Calculated properties

| crystal | method | minimum adsorbate–surface N–Ru distance [Å] | N-N bond length of the adsorbed species [Å] | largest N-H bond length inside the adsorbate [Å] |
|---|---|---|---|---|
| adsorbed NH2N on Ru(10-11) | rev-vdW-DF2 | 2.12 | 1.40 | 1.03 |